Formula; Case; Functional; Remark; Result
a Si dangling bond (backed by three N) with P in place of the Si near the interface of Si3N4 on the polar faces of Al0.25Ga0.75N; 5.1 Å into the amorphous Si3N4 from interface 2, the N face, (000-1), of Al0.25Ga0.75N against Si3N4; r2SCAN; "one site in one model; one charge is only metastable; the glass itself may hold the carrier; the same calculation in HSE06 missed its lab check"; thermodynamic charge-state transition energy (-1/-2) from the valence band top of Al0.25Ga0.75N 3.21 eV
a Ga vacancy near the interface of SiO2 on the polar faces of Al0.25Ga0.75N; 5.8 Å into the Al0.25Ga0.75N from interface 1, the metal face, (0001), of Al0.25Ga0.75N against SiO2, at a site bonded to 4 N; HSE06; "one site in one model; a metastable level; the defect moves or rebonds away from this site; a broken-symmetry spin state; this method missed its lab check"; "thermodynamic charge-state transition energy (+2/+1) from the valence band top of Al0.25Ga0.75N 0.84 eV; thermodynamic transition level (+2/+1), energy below the conduction band edge of Al0.25Ga0.75N 2.88 eV; defect level (+2/+1) above E_V of a-SiO2 1.73 eV; trap depth below the conduction band of amorphous SiO2, +2/+1 transition 5.74 eV"